Simulation summary

crystal & symmetry & functional & remark & result & observed \\
\hline
cubic GdIn3 & Pm-3m & vdW-DF3-opt2 & in its own antiferromagnetic order & net magnetic moment 0.0 μB/atom & - \\
Heusler Ru2MnGe & - & r²SCANh & - & formation energy -0.4 eV/atom & - \\
cubic CoSe2 & Pa-3 & RPBE & - & formation energy -0.2 eV/atom & formation enthalpy = -105.5 kJ/mol, or -0.3645 eV/atom (298.15 K, selected mean of calorimetric and electrochemical cell values) \\
rock-salt cobalt monoxide & - & LDA & the same as without the splitting, since it is a metal in LDA & highest phonon at Γ with LO-TO splitting 376 cm⁻¹ & zone-centre LO phonon = 542 cm⁻¹ (NaCl structure) \\